Formula	Case	Theory	Formation energy at the VBM for charge state +3 [eV]	Formation energy at the VBM for charge state +2 [eV]	Formation energy at the VBM for charge state +1 [eV]	Formation energy at the VBM for charge state 0 [eV]	Formation energy at the VBM for charge state -1 [eV]	Formation energy at the VBM for charge state -2 [eV]
sulvanite-type copper vanadium selenide	Se(i), in the growth that favours it most	r2SCAN with HSE06 band edges	2.47	1.81	2.13	2.17	3.31	5.97